Calculated properties

tetragonal OsAl<sub>3</sub> (P4<sub>2</sub>/mnm, No. 136); Boltzmann equation in the hybrid HSE06; off-diagonal fraction κ<sub>OD</sub>/κ<sub>L</sub> at 300 K from phonon Boltzmann transport at the HSE06 level 1.68 %; ratio of κ<sub>L</sub> along the most conductive direction to that along the least conductive at 300 K (Boltzmann transport, HSE06) 1.31; lattice thermal conductivity along the least conductive direction at 300 K (BTE, HSE06) 9.35 W m⁻¹ K⁻¹; mean relative phonon linewidth at 300 K (HSE06) 1.1 %; κ<sub>l</sub>,avg (HSE06, T = 300 K) 11.29 W m⁻¹ K⁻¹
α-magnesium orthogermanate; Boltzmann equation in the hybrid HSE06; off-diagonal fraction κ<sub>OD</sub>/κ<sub>L</sub> at 300 K from phonon Boltzmann transport at the HSE06 level 6.31 %; ratio of κ<sub>L</sub> along the most conductive direction to that along the least conductive at 300 K (Boltzmann transport, HSE06) 1.94; lattice thermal conductivity along the least conductive direction at 300 K (BTE, HSE06) 4.50 W m⁻¹ K⁻¹; phonon ⟨Γ/ω⟩ at 300 K (HSE06, BTE) 1.77 %; average lattice thermal conductivity at 300 K from the Boltzmann transport equation (HSE06) 7.06 W m⁻¹ K⁻¹; average lattice thermal conductivity at 300 K for a grain size of 20 nm (HSE06) 3.19 W m⁻¹ K⁻¹